{"formula": "trigonal ZrMo2O8", "sg": "P-3m1, trigonal", "xc": "r2SCAN+D3(BJ)", "effective mass of electrons [mₑ]": 0.85}
{"formula": "berndtite (SnS2)", "sg": "P-3m1, trigonal", "case": "2D slab, 2L", "xc": "revPBE+D3(BJ)", "effective mass of electrons [mₑ]": 0.41}
{"formula": "monoclinic HfSn2S2Se4", "sg": "Cm, monoclinic", "xc": "r2SCAN+D3(BJ)", "effective mass of electrons [mₑ]": 0.98}
{"formula": "monoclinic ordered MoS1.5Te0.5", "sg": "Cm, monoclinic", "xc": "GLLB-SC", "effective mass of electrons [mₑ]": 0.74}
{"formula": "SnPtS4", "sg": "P2/m", "xc": "WC", "effective mass of electrons [mₑ]": 0.45}
{"formula": "AgBiMo2O8", "sg": "I-4", "xc": "r2SCAN", "effective mass of electrons [mₑ]": 1.52}
{"formula": "rhombohedral Li2TaNbO6", "sg": "R-3, rhombohedral", "xc": "PBE", "effective mass of electrons [mₑ]": 0.63}
{"formula": "monoclinic Hf2ZrS6", "sg": "C2/m, monoclinic", "xc": "PBE", "remark": "doubtful", "effective mass of electrons [mₑ]": 0.57}
{"formula": "monoclinic MoSSe", "sg": "C2/m, monoclinic", "case": "2D slab, 1L nanosheet", "xc": "rev-vdW-DF2", "effective mass of electrons [mₑ]": 0.52}
{"formula": "monoclinic Ga2Al2GeO8", "sg": "C2/m, monoclinic", "xc": "PBEsol", "effective mass of electrons [mₑ]": 0.34}
{"formula": "rhombohedral CrCl3", "sg": "R-3", "case": "sheet, 1 layer", "xc": "r2SCAN+rVV10", "remark": "doubtful", "effective mass of electrons [mₑ]": 3.21}
{"formula": "monoclinic Ta4Nb2O15", "sg": "Cm, monoclinic", "xc": "r2SCAN", "effective mass of electrons [mₑ]": 1.81}